{"compound": "interstitial Cl inside the layer in free-standing monolayer ZrNCl (β)", "method": "rev-vdW-DF2", "remark": "the same atoms are lower as another defect; not checked against measurements", "E_f(q = 0), Cl2 gas reference [eV]": 4.22}
{"compound": "Si adatom on free-standing monolayer WSi2N4", "method": "rev-vdW-DF2", "remark": "not checked against measurements", "formation energy when neutral (from diamond-structure Si) [eV]": 3.83}